DFT results

[PET-OMat-S (machine-learned potential)] AgCu3 (Imma), (001) surface, 7.4 Å film: surface energy σ = 0.99 J/m2
[HSE06] intermetallic Sc5ZrRu6 (Immm), (001) slab, 13.5 Å film (remark: doubtful: it includes the strain energy of another functional's geometry): surface energy σ = 2.03 J/m2
[PBEsol] uranium titanium oxide UTi2O6 (C2/m), (110) slab, 10.3 Å film: surface energy σ = 0.84 J/m2
[r2SCAN] intermetallic FeCoPt (I4mm), (100) slab, 4.0 Å film (remark: doubtful: it includes the strain energy of another functional's geometry): surface energy σ = 2.07 J/m2
[LDA] chromium nitride Cr3N2 (R-3c), (0001) slab, 9.4 Å film (remark: doubtful: it includes the strain energy of another functional's geometry): surface energy σ = 2.62 J/m2
[LDA] Zn2AgBO4 (I-42m), (100) slab, 4.7 Å film (remark: doubtful: it includes the strain energy of another functional's geometry): surface energy σ = 1.74 J/m2
[r2SCAN+SOC] cadmium tin selenide CdSn4Se5 (I4/m), (110) slab, 13.2 Å film (remark: doubtful: it includes the strain energy of another functional's geometry): surface energy σ = 0.19 J/m2
[MS0] intermetallic SnAu (Pm-3m), (110) slab, 14.8 Å film (remark: doubtful: it includes the strain energy of another functional's geometry): surface energy σ = 0.44 J/m2
[MACE-MPA-0 (machine-learned potential)] ordered ScTe0.5S0.5 (P63/mmc), (11-20) slab, 5.7 Å film: surface energy σ = 0.76 J/m2
[PBEsol] Fe3As (P63/mmc), (10-10) surface, 8.7 Å film: surface energy σ = 1.14 J/m2
[HSE06] InPd4Sb3 (Imm2), (010) surface, 11.2 Å film (remark: doubtful: it includes the strain energy of another functional's geometry): surface energy σ = 1.10 J/m2
[r2SCAN+D3(BJ)-ATM] tin platinum oxide SnPtO4 (Cmmm), (010) slab, 13.2 Å film: surface energy σ = 1.43 J/m2